First-principles data

Ba3Lu2O6 (I4/mmm) / PBEsol / median energy of the optical transitions: 7.890 eV
SbN3 (R3) / HSE06+BSE / median energy of the optical transitions: 3.899 eV
AgScS<sub>2</sub>O<sub>8</sub> (C2/m) / r2SCAN / median energy of the optical transitions: 11.09 eV
HfSiC<sub>2</sub> (R3m), +2.25% axial strain in the [0001] direction / PBEsol / median energy of the optical transitions: 3.880 eV / energy relative to the unstrained cell: 6.711 meV/atom / uniaxial stress, positive in tension: 7.459 GPa
Mg<sub>2</sub>PbZnTe<sub>4</sub> (Pm) / PBEsol / median energy of the optical transitions: 3.725 eV
BaZrTiO5 (C2/c), on the lattice of BaZrGeO5 / PBEsol / median energy of the optical transitions: 7.528 eV
M'-lutetium tantalate (P2/c) / r2SCAN / median energy of the optical transitions: 9.289 eV
GaVO<sub>4</sub> (gallium vanadate) (P2/c), cell parameters taken from GaTaO<sub>4</sub> / r2SCAN / median energy of the optical transitions: 4.415 eV
Mg2Zn2SSe3 (P-421m) / WC / median energy of the optical transitions: 5.593 eV
Na<sub>2</sub>TaVS<sub>4</sub> (P-6m2) / PBEsol (remark: doubtful: two programs disagree under PBEsol) / median energy of the optical transitions: 2.886 eV
Cs<sub>2</sub>CdSbH (P2<sub>1</sub>/m) / r2SCAN / median energy of the optical transitions: 3.549 eV
NaLiRaSnSe<sub>4</sub> (I-4), (001) in-plane biaxial strain of -0.8% / PBEsol / median energy of the optical transitions: 4.985 eV / energy relative to the unstrained cell: 0.798 meV/atom / mean in-plane stress, positive in tension: -0.542 GPa
SiC (silicon carbide) (P3m1), applied [11-20]–[0001] shear of +2.25% / HSE06+BSE / median energy of the optical transitions: 7.230 eV
BeHgCdS3 (Imm2), on the lattice of BeHgZnS3 / r2SCAN / median energy of the optical transitions: 6.446 eV
Pb2CaB6O12 (R-3) / HSE06+BSE / median energy of the optical transitions: 8.110 eV
chalcopyrite silver aluminum selenide, +1% axial strain in the [001] direction / PBEsol / median energy of the optical transitions: 4.900 eV / energy relative to the unstrained cell: 0.221 meV/atom / uniaxial stress, positive in tension: 0.305 GPa
Zn<sub>3</sub>HgSe<sub>2</sub>Te<sub>2</sub> (Amm2), cell parameters taken from Cd<sub>3</sub>HgSe<sub>2</sub>Te<sub>2</sub> / GAM / median energy of the optical transitions: 2.836 eV
RbAs4N3O6 (P6/mmm), on the lattice of KAs4N3O6 / r²SCAN+D3(BJ) / median energy of the optical transitions: 7.801 eV
In<sub>2</sub>TaNbO<sub>8</sub> (P2) / HSE06+BSE / median energy of the optical transitions: 7.775 eV
CdHfF<sub>6</sub> (P4/mmm), ordered, space group P4/mmm, 33% unlike pairs / HSE06 / median energy of the optical transitions: 13.79 eV
Rb<sub>2</sub>SnH<sub>5</sub>F (I4mm), +1.5% axial strain in the [100] direction / HSE06+BSE / median energy of the optical transitions: 6.266 eV
Pb<sub>3</sub>ZnS<sub>4</sub> (P-43m), cell parameters taken from Pb<sub>3</sub>ZnSe<sub>4</sub> / HSE06+BSE / median energy of the optical transitions: 3.952 eV
Al<sub>2</sub>Ga<sub>2</sub>P<sub>3</sub>As (P3m1) / SCAN / median energy of the optical transitions: 4.913 eV
Li<sub>2</sub>AgAsSeS<sub>3</sub> (Cm) / mBEEF / median energy of the optical transitions: 5.589 eV
NaYSSe (R3m) / PBEsol / median energy of the optical transitions: 5.557 eV / hole mass (harmonic mean over directions): 0.498 m_e / shear modulus (Hill average): 29.07 GPa / Young's modulus (Hill average): 71.78 GPa / elastic constant C11: 101.1 GPa
Ruddlesden-Popper Ba2SnO4 (I4/mmm), +2% uniaxial strain along [110], other dimensions held / r2SCAN / median energy of the optical transitions: 8.826 eV / energy relative to the unstrained cell: 3.369 meV/atom / uniaxial stress, positive in tension: 3.611 GPa
Ag<sub>2</sub>HgSnS<sub>3</sub>Se (Cm) / r2SCAN / median energy of the optical transitions: 3.817 eV
Li<sub>5</sub>AgO<sub>4</sub> (C2/m) / SCAN / median energy of the optical transitions: 4.495 eV
K2TiBr4I2 (C2/m), at 6 GPa / HSE06 (remark: doubtful: two programs disagree under PBEsol) / median energy of the optical transitions: 6.272 eV
K<sub>2</sub>SBr<sub>3</sub>Cl<sub>3</sub> (Fmm2) / PBEsol / median energy of the optical transitions: 3.703 eV
Bi3GaS3Te3 (Pm), -1.2% biaxial strain in the (001) plane / rev-vdW-DF2 / median energy of the optical transitions: 2.559 eV / energy relative to the unstrained cell: 1.658 meV/atom / mean in-plane stress, positive in tension: -0.725 GPa
NaTaF<sub>6</sub> (sodium hexafluorotantalate) (R-3m) / r2SCAN / median energy of the optical transitions: 12.19 eV